AuAl2 (Fm-3m), B(i), B pushes one Au aside and takes its lattice position, B2H6/H2 atmosphere at 1 bar of each gas, barring compound formation by RPBE on rescaled r2SCAN geometries (remark: not checked against measurements; the lowest interstitial has a host atom off its site, which may take a high barrier to reach) => log10 of the solubility in B atoms per host atom (100 °C) -30.4, log10 of the solubility in B atoms per host atom (400 °C) -14.1, log10 of the solubility in B atoms per host atom (800 °C) -6.4
NbC (Fm-3m), interstitial B, under 1 bar each of B2H6 and H2, if no compound forms by RPBE on rescaled r2SCAN geometries (remark: not checked against measurements; the defect's cell may have distorted, which slightly raises its energy) => log10 of the solubility in B atoms per host atom (100 °C) -35.9, log10 of the solubility in B atoms per host atom (400 °C) -17.4, log10 of the solubility in B atoms per host atom (800 °C) -8.8